First-principles data

CrNb3S6 (space group P6322), spins ferromagnetic
functional: SCAN
density of electronic states g(E) within roughly 0.4 eV on either side of the Fermi level: 0.125 states/eV per atom
spin polarization near the Fermi level: 68.72 %
maximum atom-resolved spin moment: 2.840 μ_B